| Formula | Symmetry | System | Functional | Remark | ¹⁴N HFC principal value Aii (lowest in magnitude) [MHz] | Principal component of A(¹⁴N) with the second-largest magnitude [MHz] | A(¹⁴N) principal value (largest in magnitude) [MHz] | Core spin-polarisation contribution to the ¹⁴N Fermi contact term [MHz] |
|---|---|---|---|---|---|---|---|---|
| wurtzite AlN | - | substitutional W on the Al site (W_Al), charge -1, spin 2, about Cs symmetry, nucleus: N with 3 Al at 1.85 to 1.87 Å and 1 W at 2.09 Å, 2.09 Å from the atom with the most spin | HSE06 | sensitive to the k-mesh | 0.30 | 0.37 | -2.22 | -0.72 |
| h-BN | P63/mmc | O on N's site next to O on N's site, at the measured lattice, charge +1, spin 1/2, about Cs symmetry, nucleus: N with 3 B at 1.45 Å, 3.88 Å from the atom with the most spin, mean of 2 alike | HSE06 | - | 0.59 | 0.60 | 1.15 | -0.04 |